Computed values

Q: What does DFT (r2SCAN) give for Zr12Ir2TeSe3 (P-6, No. 174)?
A: The density of states within about 0.4 eV of the Fermi level is 0.616 states/eV per atom and the energy of mixing from Zr6IrTe2 and Zr6IrSe2 in the P-62m structure is 4.824 meV/atom.

Task: estimate the r²SCAN-L result for Sn6Se5 (C2/m, No. 12).
Answer: density of states within about 0.4 eV of the Fermi level 0.338 states/eV per atom

Q: What does r²SCAN+SOC give for a neutral Ga-on-Sb antisite in Ni5Ga2Sb (I4/mmm) (32-atom cell)?
A: The density of states within about 0.4 eV of the Fermi level is 0.539 states/eV per atom.

Q: What does hybrid DFT (HSE06) give for Ba substituting for Sr (8-fold site) in Sr3PdP4 (Immm) (1 in 12)?
A: The density of states within about 0.4 eV of the Fermi level is 0.113 states/eV per atom.

Task: estimate the DFT (r2SCAN) result for Pt at the Au position in SrAu2Ga (P63/mmc, No. 194) (substitution level 1/16).
Answer: density of states within about 0.4 eV of the Fermi level 0.428 states/eV per atom

Q: What does hybrid DFT (HSE06) give for Mg at the In position in Zr2InC (R-3m, No. 166) (substitution level 1/7)?
A: The density of states within about 0.4 eV of the Fermi level is 0.290 states/eV per atom.

Task: estimate the hybrid DFT (HSE06) result for Sc at the Ru position in L12 NbRu3 (substitution level 1/24).
Answer: density of states within about 0.4 eV of the Fermi level 0.843 states/eV per atom

Q: What does HISS give for La8Sn5Te (I-4)?
A: The density of states within about 0.4 eV of the Fermi level is 0.643 states/eV per atom.